{"formula": "MoIr3Al2", "sg": "P4/mmm", "case": "(110) surface, 12.2 Å film", "xc": "HSE06 hybrid DFT", "remark": "doubtful: it includes the strain energy of another functional's geometry", "surface energy [J/m2]": 2.75}
{"formula": "hexagonal Bi1 Ca1 Cu1(10-10) slab", "sg": "#186", "case": "11.9 Å thick film", "xc": "r2SCAN meta-GGA", "surface energy [J/m2]": 0.88}
{"formula": "monoclinic Ag1 Ca2 Cu2(010) slab", "sg": "#15", "case": "8.4 Å thick film", "xc": "HSEsol", "remark": "doubtful: it includes the strain energy of another functional's geometry", "surface energy [J/m2]": 0.84}
{"formula": "monoclinic Ca3 Hf1 N6 Zr2(100) slab", "sg": "#12", "case": "21.1 Å thick film", "xc": "HSE06 hybrid DFT", "surface energy [J/m2]": 1.00}
{"formula": "tetragonal Co1 Cu1 Pt1(100) slab", "sg": "#107", "case": "10.6 Å thick film", "xc": "N12", "remark": "doubtful: it includes the strain energy of another functional's geometry", "surface energy [J/m2]": 2.09}
{"formula": "rhombohedral Ca1 S1 Se1 Y1(11-20) slab", "sg": "#160", "case": "4.0 Å thick film", "xc": "r2SCAN meta-GGA", "surface energy [J/m2]": 0.96}
{"formula": "orthorhombic Nb2 O8 Ru1 W1(010) slab", "sg": "#65", "case": "6.9 Å thick film", "xc": "r2SCAN+rVV10", "surface energy [J/m2]": 1.43}
{"formula": "orthorhombic Mo1 O4 Ta1(100) slab", "sg": "#65", "case": "10.4 Å thick film", "xc": "r2SCAN meta-GGA", "surface energy [J/m2]": 1.01}